DFT-r2SCAN predicts that As_Nb (7-fold site) in Nb5Te4 (No. 87) (sublattice concentration 1/15) (remark: doubtful: the cells may differ in a second way, such as a distortion that only some of them made, so their differences needn't come from the stated change) has a substitutional energy of 0.06 eV.